[DFT-PBEsol] InGaAlP3 (space group Imm2), (010) surface, 4.0 Å film: electron affinity = 3.9 eV
[DFT-r2SCAN] MnPtSb (space group F-43m), (110) surface, 11.0 Å film (remark: doubtful: it includes the strain energy of another functional's geometry): surface energy = 1.1 J/m²
[HSE03] PbHfS3 (space group #62): computed band gap = 1.5 eV
[HSE06@PBE] NaLiNb2O6 (space group #146): computed band gap = 5.1 eV
[DFT-PBE] CuInO2 (11-20) surface (space group #156), 3.5 Å slab: surface energy = 0.4 J/m²
[DFT (LDA)] SiO2 (110) surface (space group #20), 4.3 Å slab: surface energy = 0.7 J/m²; vs observed: SiO2 (amorphous): mean surface energy = 0.259 J/m² (296 K, surface enthalpy, dried precipitated silica gel, heat of solution calorimetry)
[PBE+D3(BJ)] NbSTe (space group #187), N_S center, site fraction 1/8 (remark: doubtful): density of states within about 0.4 eV of the Fermi level = 0.824 states/eV per atom
[SevenNet-l3i5 (machine-learned potential)] Rb3NaO12 (space group #121): bulk modulus = 15 GPa
[MACE-MPA-0 (machine-learned potential)] PtPdSi2 (space group Pmc21), (010) surface, 18.0 Å film: surface energy = 1.7 J/m²
[DFT-r2SCAN] AgAl3, (100)-oriented film, slab thickness ca. 10 Å, Miller indices {111} referred to the underlying cubic lattice: computed band gap = 0.0 eV
[SevenNet-0 (machine-learned potential)] HfMoSi (001) surface (space group #62), 12.3 Å slab: surface energy = 2.3 J/m²
[DFT-PBE] GeSi3 (11-20) surface (space group #156), hydrogen-terminated film, 7.7 Å thick: electron affinity = 3.0 eV